Calculated properties

Zr5VNb6 in No. 44 by PBEsol → V/N 18.9 Å³ per atom
Hf2WNi in No. 123 by PBEsol → V/N 16.8 Å³ per atom
ordered Cd0.5Hg0.5S0.25Se0.25Te0.5 in No. 38 by optB88-vdW → V/N 32.2 Å³ per atom
LiGeP in R3m by r2SCAN → V/N 23.1 Å³ per atom